Simulation summary

According to DFT (r2SCAN), LiO<sub>2</sub>Pt (#47) has a formation energy per atom of -1.1 eV atom⁻¹.
At the r²SCAN+rVV10, from the optical spectrum level, CNiSc (#131) shows a free-carrier plasma energy of 3.70 eV.
At the hybrid DFT (HSE06) level, CsLaO<sub>2</sub> (#166) shows a computed minimum direct energy gap of 3.98 eV.
At the DFT (r2SCAN) level, AcAl<sub>2</sub>LaO<sub>6</sub> (#123) (temperature: 300, grain: 20) shows a κ<sub>L</sub> along the highest-κ direction at 300 K (r2SCAN, BTE) of 12.70 W m-1 K-1, an average LTC at 300 K excluding isotope scattering, from r2SCAN Boltzmann transport calculations of 11.91 W m-1 K-1, a 4-phonon to total scattering rate ratio for heat-carrying modes (phonon BTE, r2SCAN, 300 K) of 8 % and a r2SCAN BTE mean free path Λ<sub>50</sub> at 50% thermal conductivity accumulation at 300 K of 5.7 nm.